Computed values

| Compound | System | Functional | Remark | Vacancy binding energy, E$_{b}$, with a neighbouring Zr vacancy (positive if attractive) [eV] | Vacancy-hop activation energy relative to Zr self-diffusion (migration barrier difference minus binding energy) [eV] |
|---|---|---|---|---|---|
| Ag on Zr's site in amorphous Zr41Si11N48 | mean over sites | r2SCAN meta-GGA | not checked against measurements; a learned potential made the glass; some hops differ from the host atom's; some hops don't start from their lowest state; sites were chosen for an easy hop of the host's atom | -0.65 | -0.82 |